First-principles data

compound & case & theory & remark & result \\
\hline
amorphous In2O3 & In atom (bonded to 6 O at 2.11 to 2.35 Å) (the higher in coupling of 2 such), defect-free, quenched sample 5 & HSE06 on r2SCAN geometries & such values missed their lab check, which had only other elements; a learned potential made the glass & quadrupole coupling C_Q of ¹¹⁵In 215 MHz \\
layered hexagonal (held flat) AlN with Zn on 16.7% of the cation sites and Ge on 16.7% of the cation sites & stress-free, one quasi-random Al32Zn8Ge8N48 cell & HSE06 on r2SCAN+rVV10 geometries & not checked against measurements & highest filled level relative to the wurtzite phase's (aligned at the anions) 0.73 eV; lowest empty level relative to the wurtzite phase's (aligned at the anions) -0.03 eV \\